The etch step (*O)SiF3 + Cl2(g) → *OCl + SiClF3(g) (Cl2 breaking the last Si-O back bond; once the site has reacted with 2 HF) on α-SiO$_2$ (cristobalite) (101) functionalized with 4.9 NH$_2$ groups per nm² (1.63 nm² surface cell) was studied in transition-state theory on HSE06-D3(BJ)//r2SCAN+rVV10 with a ωB97M-V cluster correction (remark: r2SCAN+rVV10 missed its lab check on barriers; a lower path may exist; the surface is metastable, as it has a lower form), where its log10 of the rate of crossing the barrier in s⁻¹ (from the gas at 1 Torr, per free site, 25 °C) equals -54.8, its log10 of the rate of crossing the barrier in s⁻¹ (from the gas at 1 Torr, per free site, 250 °C) equals -30.5, its log10 of the rate of crossing the barrier in s⁻¹ (from the gas at 1 Torr, per free site, 600 °C) equals -17.4, its log10 of the rate constant of crossing the barrier in s⁻¹ (from the adsorbed state, 25 °C) equals -50.7, its log10 of the rate constant of crossing the barrier in s⁻¹ (from the adsorbed state, 250 °C) equals -23.7 and its log10 of the rate constant of crossing the barrier in s⁻¹ (from the adsorbed state, 600 °C) equals -9.4.